Computed values

CoNi4 (I4/m), +3% shear strain between [110] and [001]
functional: r2SCAN
net moment: 1.0 μB/atom

Mn3Fe6Ni4Pt2 (P-1)
functional: PBEsol
remark: doubtful
net moment: 0.7 μB/atom

VAu (P4/mmm)
functional: r2SCAN
net moment: 0.0 μB/atom

Mn4CoNi15 (P4/mmm)
functional: r2SCAN
net moment: 1.3 μB/atom

URuGa5 (P4/mmm)
functional: TM
net moment: 0.0 μB/atom

Ti3Cu4 (I4/mmm), +1.5% uniaxial strain along [110]
functional: PBEsol
net moment: 0.0 μB/atom

Zn3FeS4 (I-42m)
functional: PBEsol
net moment: 0.5 μB/atom

CoAl2SO8 (Cmmm), +1.6% biaxial strain in the (001) plane
functional: PBEsol
net moment: 0.1 μB/atom

Cu2Ni2TeO6 (C2/m)
functional: SOGGA
net moment: 0.4 μB/atom

CoNi4Cu3 (P2/m), -1% biaxial strain in the (001) plane
functional: HSE06
net moment: 0.7 μB/atom

MnPd5Si (P4/mmm), +2.4% biaxial strain in the (001) plane
functional: PBEsol
net moment: 0.6 μB/atom

MnFe8Pt3 (Pmmm)
functional: WC
remark: not the ground state
net moment: 1.9 μB/atom